strontium orthosilicate (No. 139) / rMS-RPBEl / calculated lowest direct bandgap: 4.995 eV
KLiTe (No. 187) / TPSSh / calculated lowest direct bandgap: 3.056 eV
Hf2TiS4Se2 (P3m1), on the lattice of Hf2SnS4Se2 / HISS / calculated lowest direct bandgap: 1.508 eV
Sc$_2$AlN$_3$ (No. 12) / BEEF-vdW / calculated lowest direct bandgap: 1.385 eV
ordered In$_{0.25}$Al$_{0.75}$As (No. 156) / HISS / calculated lowest direct bandgap: 2.242 eV
Mg2Si2PSbAs2 (C2), +3% biaxial strain in the (001) plane / DFT-LDA / calculated lowest direct bandgap: 0.901 eV
Cs$_2$Na$_2$CdP$_2$ (No. 166) / SCAN+rVV10 / calculated lowest direct bandgap: 1.190 eV
trirutile zinc tantalate, +1.5% uniaxial strain parallel to [001] / HSE06 hybrid DFT / calculated lowest direct bandgap: 4.453 eV; vs lab value: unstrained ZnTa2O6 (Pbcn): band gap = 4.36 eV
InGaAs2 (Cm) / GW (G₀W₀@r2SCAN) / calculated lowest direct bandgap: 0.728 eV; vs lab value: Ga0.5In0.5As (alloy, F-43m): band gap = 0.72 eV (polycrystal, 300 K, direct, n = 5e16 to 2.5e18 cm-3, photoconductivity)
barium aluminum niobate (No. 123) / M05-2X / calculated lowest direct bandgap: 5.370 eV
LaBi2O4Br (P4/mmm) / CAM-B3LYP / calculated lowest direct bandgap: 5.730 eV
ordered Mg$_{0.2}$Zn$_{0.8}$Se$_{0.6}$Te$_{0.4}$ (No. 8), (001) in-plane biaxial strain of +1% / HSE12s / calculated lowest direct bandgap: 2.314 eV
Mg2LaNbO6 (R3) / r2SCAN+rVV10 / calculated lowest direct bandgap: 4.148 eV
ordered AlP$_{0.5}$As$_{0.5}$ (No. 156), under 2 GPa / DD-PBE0 / calculated lowest direct bandgap: 2.681 eV
K$_2$ZnCdSTe$_2$ (No. 8) / DFT-LDA / calculated lowest direct bandgap: 1.623 eV
CsNaHgSe$_2$ (No. 119) / vdW-DF-C09 / calculated lowest direct bandgap: 0.648 eV